Task: estimate the DD-PBE0 on HSE06 geometries result for interstitial Hf in monoclinic HfO2 [P21/c] (charge +3, spin 1/2, about C1 symmetry, nucleus: Hf with 7 O at 2.06 to 2.19 Å, 3.28 Å from the atom with the most spin) (remark: hardly checked against measurements for such a metal; the orbital term is left out, and may be large; the isotropic part lacks core polarization).
Answer: ¹⁷⁷Hf Fermi contact hyperfine interaction 6.31 MHz and ¹⁷⁷Hf dipolar HFC A$_{dip}$ (A∥ = A$_{iso}$ + 2A_dip) 0.20 MHz